Simulation summary

r2SCAN+rVV10 predicts that tetragonal AlInP2(112) [zincblende (110)] on tetragonal CuGaS2(101), fit 2 has a work of separation of 1.04 J m-2, a shortest film–substrate distance of 2.18 Å and an interfacial dipole shift of -0.103 eV.